{"formula": "reaction Co(iPr-dad)2* → Co(CH3CH(CH3)NCHCHNC(CH3)CH3)(iPr-dad)* + H* on Al/Co-terminated CoAl(110)", "case": "iPr-dad: 1,4-diisopropyl-1,4-diazabutadiene", "xc": "rev-vdW-DF2", "remark": "this method puts whole depositions too far uphill; the program warned about an electronic state", "reaction energy with each species adsorbed separately [eV]": -2.17}
{"formula": "the reaction AlH2(iPr-amd)* → AlH(iPr-amd)* + H* on Cu(111)", "case": "iPr-amd: N,N'-diisopropylacetamidinate", "xc": "r2SCAN+rVV10//rev-vdW-DF2", "remark": "this method puts whole depositions too far uphill", "reaction energy with each species adsorbed separately [eV]": -0.40}
{"formula": "decomposition of the OH adsorbate to H and O adatoms on iridium (211)", "xc": "r2SCAN+rVV10//rev-vdW-DF2", "remark": "not checked against measurements", "reaction energy with each species adsorbed separately [eV]": -0.32}
{"formula": "*CH3C(C)C(CH)(CH3)O + *O → *CH3C(C)C(C)(CH3)O + *OH on Ru(0001)", "xc": "optB88-vdW//rev-vdW-DF2", "remark": "not checked against measurements", "reaction energy with each species adsorbed separately [eV]": 0.36}
{"formula": "the reaction MoI2* → MoI* + I* on Mo(110)", "xc": "RPBE//rev-vdW-DF2", "remark": "this method puts whole depositions too far uphill; a bond is so stretched that an adsorbate may be little more than its pieces", "reaction energy with each species adsorbed separately [eV]": -0.10}
{"formula": "amorphous SiO2 with 4.1 OH per nm²", "case": "reaction [C4H7O2]* + HfCl4 → Cl* + [C4H7O2]HfCl3 at a full inhibitor layer of butanoic acid (bound by nPrCOOH + OH* → C4H7O2* + H2O; 3.4 per nm²), less one molecule per cell,, 1.45 nm² cell", "xc": "rev-vdW-DF2//r2SCAN+rVV10", "remark": "not checked against measurements; one patch of a glass that a learned potential made; the separated products may be too high; the slab has a lower form", "net reaction energy with reactants and products at infinite separation [eV]": 0.54}
{"formula": "amorphous Al2O3 with 7.2 OH per nm²", "case": "reaction HfI4 → HfI3* + I*, 1.11 nm² cell", "xc": "optB88-vdW//r2SCAN+rVV10", "remark": "not checked against measurements; one patch of a glass that a learned potential made; other bonds change too; the slab has a lower form", "energy of the adsorbed products relative to the separated reactants [eV]": -2.03}
{"formula": "H-covered Si(001)-2×1, strained by −1.5% in its plane", "case": "reaction H* + H* → H2(g) (recombinative desorption) at neighbouring atoms of two dimers in one row (Si-H and Si-H), 2.29 nm² cell", "xc": "r2SCAN+rVV10", "remark": "not checked against measurements", "E_rxn to fully separated products [eV]": 2.33, "reaction energy ΔE before by-product desorption, products adsorbed [eV]": 2.29, "energy needed to release the adsorbed product into the gas phase [eV]": 0.04}
{"formula": "pristine W(110)", "case": "reaction Hf(MeCp)2Me(OMe) → Hf(MeCp)2(OMe)* + Me* (Hf(MeCp)2Me(OMe) = methoxo(methyl)bis(methylcyclopentadienyl)hafnium) at a full inhibitor layer of (dimethylamino)trimethylsilane (bound by SiMe3(NMe2) → SiC5H14N* + ½ H2; 2.0 per nm²), 1.48 nm² cell", "xc": "optB88-vdW//r2SCAN+rVV10", "remark": "not checked against measurements; a product has no bond to the surface, and might desorb; the inhibitors move aside, over an unknown barrier", "energy of the adsorbed products relative to the separated reactants [eV]": -0.18}
{"formula": "MoO(OH)Cl* → MoOCl* + OH* on the Mo/N-terminated β-Mo2N(001) surface", "xc": "RPBE//rev-vdW-DF2", "remark": "this method puts whole depositions too far uphill", "reaction energy with each species adsorbed separately [eV]": 0.15}
{"formula": "surface reaction CH3CHNH_ads → CH3CNH_ads + H_ads on single-crystal Rh(111)", "xc": "optB88-vdW//rev-vdW-DF2", "remark": "not checked against measurements", "reaction energy with each species adsorbed separately [eV]": -0.28}